With PBEsol ΔSCF on r²SCAN+rVV10 geometries, we obtain for a C atom (bonded to O and W; one of 3 alike) of intact adsorbed W(CO)6 on Ru(0001) surface with a 1/4 ML p(2×2) oxygen adlayer in hcp hollow sites (coverage = 0.99/nm2) (remark: its lab check passed, but had no case like this; at best metastable, as a reacted form is lower) a binding energy of the C 1s photoemission line (zero at the Fermi level, calibrated using one measured line) of 286.16 eV.
With PBEsol ΔSCF on r²SCAN+rVV10 geometries, we obtain for a C atom (bonded to H and 2 N; C-N 1.31 to 1.37 Å) of intact adsorbed 1,2,4-triazole on dehydrated amorphous SiO₂ with strained, exposed Si sites and 1.4 free OH/nm² (coverage = 0.69/nm2) (remark: its lab check passed, but had no case like this; one small patch, and a learned potential made the glass; the surface is metastable, as it has a lower form) a C 1s core ionization energy (relative to the vacuum level of the surface with no adsorbate, calibrated using one experimental peak) of 293.70 eV.